Computed values

| formula | space group | case | theory | remark | equilibrium Ea for Si-vacancy-assisted diffusion from the ground-state site, Nb-rich [eV] | Q (V_Si mechanism, equilibrium, Si-rich, from the most stable site) [eV] |
|---|---|---|---|---|---|---|
| niobium disilicide | P6_222 | Sb impurity, Δμi ≤ 0 and vacancy E_f ≥ 0 as the only bounds on the rich limits, no limits from other compounds | r²SCAN | this method missed its lab check | 2.15 | 2.95 |